When gaseous ZrCpBr2 (name: dibromo(cyclopentadienyl)zirconium) is calculated with binary-encounter-Bethe (BEB) theory on G0W0 levels//ωB97X-D3(BJ) (remark: not checked against measurements), the total EI cross section (8 eV) is 0.151 Å², the total EI cross section (10 eV) is 0.532 Å², the total EI cross section (12 eV) is 2.32 Å², the total EI cross section (15 eV) is 6.11 Å², the total EI cross section (20 eV) is 11.9 Å² and the total EI cross section (30 eV) is 19.4 Å².

We ran binary-encounter-Bethe (BEB) theory on G0W0 levels//ωB97X-D3(BJ) on gaseous InMe(SMe) (name: (methanethiolato)(methyl)indium) (remark: not checked against measurements) and found that its total EI cross section (8 eV) is 0.107 Å², its total EI cross section (10 eV) is 0.842 Å², its total EI cross section (12 eV) is 2.00 Å², its total EI cross section (15 eV) is 4.00 Å², its total EI cross section (20 eV) is 7.50 Å² and its total EI cross section (30 eV) is 12.0 Å².

We ran binary-encounter-Bethe (BEB) theory on G0W0 levels//ωB97X-D3(BJ) on gaseous Ga(acac)2 (name: bis(acetylacetonato)gallium) (remark: not checked against measurements) and found that its total EI cross section (8 eV) is 0.677 Å², its total EI cross section (10 eV) is 1.33 Å², its total EI cross section (12 eV) is 2.45 Å², its total EI cross section (15 eV) is 5.41 Å², its total EI cross section (20 eV) is 12.4 Å² and its total EI cross section (30 eV) is 23.0 Å².

We ran binary-encounter-Bethe (BEB) theory on G0W0 levels//ωB97X-D3(BJ) on gaseous Se(NMe2) (name: (dimethylamido)selenium) (remark: not checked against measurements) and found that its total EI cross section (8 eV) is 0.00680 Å², its total EI cross section (10 eV) is 0.686 Å², its total EI cross section (12 eV) is 1.62 Å², its total EI cross section (15 eV) is 3.09 Å², its total EI cross section (20 eV) is 5.89 Å² and its total EI cross section (30 eV) is 9.81 Å².

We ran binary-encounter-Bethe (BEB) theory on G0W0 levels//ωB97X-D3(BJ) on gaseous GeH (name: germylidyne radical) (remark: not checked against measurements) and found that its total EI cross section (8 eV) is 0.0654 Å², its total EI cross section (10 eV) is 0.514 Å², its total EI cross section (12 eV) is 1.23 Å², its total EI cross section (15 eV) is 2.18 Å², its total EI cross section (20 eV) is 3.40 Å² and its total EI cross section (30 eV) is 4.65 Å².

We ran binary-encounter-Bethe (BEB) theory on G0W0 levels//ωB97X-D3(BJ) on gaseous CoCp(C2H4) (name: (cyclopentadienyl)(ethylene)cobalt) (remark: not checked against measurements) and found that its total EI cross section (8 eV) is 0.0727 Å², its total EI cross section (10 eV) is 0.813 Å², its total EI cross section (12 eV) is 1.82 Å², its total EI cross section (15 eV) is 3.99 Å², its total EI cross section (20 eV) is 8.27 Å² and its total EI cross section (30 eV) is 14.8 Å².

When gaseous GeCl (name: chlorogermylidyne radical) is calculated with binary-encounter-Bethe (BEB) theory on G0W0 levels//ωB97X-D3(BJ) (remark: not checked against measurements), the total EI cross section (8 eV) is 0.110 Å², the total EI cross section (10 eV) is 0.541 Å², the total EI cross section (12 eV) is 0.947 Å², the total EI cross section (15 eV) is 2.30 Å², the total EI cross section (20 eV) is 4.22 Å² and the total EI cross section (30 eV) is 6.44 Å².

We ran binary-encounter-Bethe (BEB) theory on G0W0 levels//ωB97X-D3(BJ) on gaseous Ru(CO)4(thf) (name: tetracarbonyl(tetrahydrofuran)ruthenium) (remark: not checked against measurements) and found that its total EI cross section (8 eV) is 0.135 Å², its total EI cross section (10 eV) is 0.983 Å², its total EI cross section (12 eV) is 2.09 Å², its total EI cross section (15 eV) is 4.10 Å², its total EI cross section (20 eV) is 10.0 Å² and its total EI cross section (30 eV) is 19.6 Å².